First-principles data

Within r²SCAN+rVV10 with HSE06 band edges, Pt(110)/LaOS(110) (remark: this method failed a lab check: a barrier's change between two metals on one substrate) is found to have an n-SBH of 2.04 eV and a p-SBH of 0.471 eV.